Calculated properties

Q: What does ωB97M-V//ωB97X-D3(BJ) give for the gas-phase dissociative electron attachment e⁻ + AlMe2(OAc) → AlMe2⁻ + OAc (remark: not checked against measurements)?
A: The thermochemical threshold energy at 0 K is 5.23 eV.